Computed values

Cu (fcc) sigma-3 (112)[1-10] symmetric tilt grain boundary containing Au, one impurity atom per 0.63 nm² by r2SCAN (remark: not checked against measurements) -> free-surface segregation energy from a substitutional site in bulk Cu (negative if bound) (solute at its most stable site on either fracture surface) -0.67 eV